First-principles data

[HSE06-D3(BJ)//r²SCAN+rVV10] bare rutile SnO2(110), etch step *SnCl2 + HCl(g) → *SnCl2-Cl + H (on 1 O) (HCl splitting its H-Cl bond; once the site has reacted with 2 HCl), 1.29 nm² cell (remark: sensitive to the slab's thickness): calculated thin-slab bandgap (before the etch step, surface states included) = 2.15 eV, slab HOMO energy vs. vacuum before the reaction step = -8.31 eV, lowest unoccupied level of the slab relative to the vacuum level before reaction = -6.16 eV
[r²SCAN on HSE06 geometries] ordered Hf0.5Zr0.5O2 (Pc), W(Hf)–Si(Hf), polar orthorhombic phase, Hf and Zr in alternate (001) planes, charge -1, spin 3/2, about C1 symmetry, nucleus: Hf with 7 O at 2.04 to 2.31 Å, 3.44 Å from the atom with the most spin (remark: hardly checked against measurements for such a metal; the isotropic part lacks core polarization): A_iso(¹⁷⁷Hf) = 4.84 MHz, dipolar ¹⁷⁷Hf hyperfine coupling constant T (A∥ = a_iso + 2T) = 0.18 MHz
[HSE06 on r²SCAN geometries] amorphous Ga-Zn oxide (Ga:Zn = 1:1), O atom (bonded to 1 Ga and 3 Zn; 3.34 Å from the defect) (the lower in coupling of 2 such) at interstitial H (charge -1; as a hydroxyl; nearest metals Zn at 2.4 Å, Ga at 2.4 Å, Zn at 2.4 Å, Zn at 2.6 Å and Ga at 3.2 Å) (remark: such values missed their lab check; a learned potential made the glass; metals trap two of the electrons; includes a lasting rearrangement of the glass): ¹⁷O quadrupolar coupling constant C_Q = -3.13 MHz
[DD-r²SCAN + one-dimensional multiphonon theory with HSE06 coupling] cubic GaAs, v(As)–C(As), net spin 0 μB at charge 0 and 1 μB at charge -1, in a metastable form at charge 0 (remark: one charge is never the lowest (negative U); such values missed their lab check badly, and real capture can be far faster): direct non-radiative multiphonon capture cross-section for electrons at room temperature, defect initially in charge state 0 = 1.6e-15 cm²
[PBEsol ΔSCF on r²SCAN+rVV10 geometries] SiO2(101) (α-cristobalite, single SiOH: 4.9 nm⁻²), C atom (in C4H11NSi; bonded to 3 H and N) of the adsorbed product of the step O-SiMe2(NMe2)* + H → O-SiMe2(NMeCH2)* + H2 (earlier: SiMe2(NMe2)2 binds at O-H and loses NMe2 as HNMe2), coverage 0.61 per nm² (remark: not checked against measurements; the product may have lower forms): carbon 1s core-level shift (CLS) vs. the C atom with 3 H and one N as nearest neighbours in the free SiMe2(NMe2)2 molecule = 0.20 eV
[PBEsol ΔSCF on r²SCAN+rVV10 geometries] β-Si3N4(0001) with 6.0 NH2 and 6.0 NH per nm², Cl atom (in Cl5H5HfN3Si2; bonded to Si; Cl-Si 2.35 Å) of the adsorbed product of the step Hf-N-H* + Si2Cl6 → Hf-N-Si(SiCl3)Cl2* + HCl (earlier: HfCl4 binds at N-H and loses Cl as HCl, then NH3 replaces the grafted group's Cl with NH2, releasing HCl (three times); SiCl3 = trichlorosilyl), coverage 0.67 per nm² (remark: not checked against measurements; the product may have lower forms): EB(Cl 2p3/2) − EB(Cl 2p3/2, Cl bonded to Si in Si2Cl6 gas) = -5.08 eV
[ωB97M-V/SMD//B3LYP-D4] the aqueous oxidation of the Ge-Si bond of Ge(SiH3)(OH)2-SiH3 (a cluster model of SiGe) by H2O2, 6 further explicit waters, etchant at 1 mol/L, multistep oxidation (remark: this method missed its lab check): free energy of INT1 (bond still intact) relative to isolated reactants at 25 °C = 81.8 kJ/mol, ΔG_INT2 vs. infinitely separated reactants, intact bond, 25 °C = 38.1 kJ/mol, free energy of the third intermediate referenced to infinitely separated reactants (bond cleaved, no new group in its place) at 25 °C = 26.7 kJ/mol, Gibbs energy of the fourth transition state relative to the separated reactants (Ge-O forms, O-O breaks and 2 H transfers, 25 °C) = 74.1 kJ/mol
[r²SCAN+rVV10 on rescaled r²SCAN geometries] NiAl (Pm-3m), I(i), most stable site, I taken from I2 gas (remark: not checked against measurements; the lowest interstitial has a host atom off its site, which may take a high barrier to reach; the small cell strains the interstitial, raising its energy): solution energy E_sol excluding zero-point energy = 9.82 eV, solution energy including r2SCAN zero-point energy = 9.84 eV
[r²SCAN on HSE06 geometries] diamond (C), v(C)–Si(C), charge -1, spin 1/2, about C2h symmetry, nucleus: C with 4 C at 1.53 to 1.55 Å, 2.47 Å from the atom with the most spin, mean of 4 alike: ∫(ρ↑ − ρ↓) dV over the atom's Voronoi cell = 0.013 electrons
[TASK] zirconium on the silicon site near the interface of o-Hf0.5Zr0.5O2(100) on a-SiO2, 1.1 Å into the amorphous SiO2 from interface 1, at a site bonded to 4 O (remark: one site in one model; involves a charge at which the stack's own anions bond to each other; the same calculation in HSE06 missed its lab check): disproportionation energy U_eff for 2 D^q → D^(q+1) + D^(q−1), q = +1 = -0.83 eV
[r²SCAN+rVV10] clean C(001)-2×1 (diamond), neutral N atom on C's site, 1.01 nm² cell (remark: this method missed its lab check; a carrier lies partly on the slab's underside; includes a rearrangement of the surface; its electronic state is in doubt; the reference's carrier lies at the surface, so it depends on that one's depth): segregation energy from layer 9 to the surface layer, negative if favorable = -3.84 eV, segregation energy from layer 9 to layer 2, negative if favorable = -1.34 eV, E(layer 3, between dimer rows) − E(layer 9) = -0.55 eV, segregation energy from layer 9 to layer 4 (between dimer rows), negative if favorable = -0.57 eV, E_seg(9→4), site below a dimer row, negative = favourable = -1.15 eV, ΔE(9→6), negative when favorable = -0.38 eV
[PBEsol on HSE06 geometries] amorphous SiO2 with a monoclinic HfO2(001) overlayer, interstitial H (charge -1; 3.1 Å into the amorphous SiO2 from the interface; nearest its centre are H at 0.0 Å, Si at 1.5 Å and O at 2.5 Å) in a stack (remark: atoms' shifts narrowly missed their lab check; one small model of the interface): initial-state Si 2p XPS shift produced by the defect at a single atomic site 1.5 Å from its center = -0.44 eV, initial-state O 1s core-level shift (CLS) in binding energy due to the defect for a single atom at 2.5 Å from its centre (3rd highest in value of 3 inequivalent sites there) = -0.46 eV, initial-state O 1s core-level binding-energy shift from the defect, 2-atom mean at 2.5 Å from the defect's centre, sort ranked 2nd highest in value of 3 there = -0.26 eV, defect-induced initial-state O 1s binding-energy shift for one atom 2.5 Å from the defect center (highest value among 3 site types at that distance) = 0.40 eV, defect-induced O 1s core-level binding energy shift (initial-state approximation, mean of 2 atoms at 2.6 Å from the defect centre) = -0.18 eV, initial-state Si 2p BE shift due to the defect for the atom with the lower of 2 distinct values 2.8 Å from its center = -0.26 eV